Within r2SCAN meta-GGA, the 11 O atoms (those within 4 Å of the defect) at an O vacancy (charge +2; the missing O was bonded to 1 In, 1 Ga and 1 Zn; nearest metals In at 2.5 Å, Zn at 2.7 Å, Ga at 2.8 Å, Zn at 3.0 Å and In at 3.1 Å) in low-density amorphous InGaZnO4 (5.24 g/cm³) (remark: not checked against measurements; a learned potential made the glass; without the cell's charged background, about 0.2 eV higher per unit of positive charge) is found to have an average initial-state O 1s core-level binding energy shift relative to the same atoms in the defect-free structure of 0.18 eV.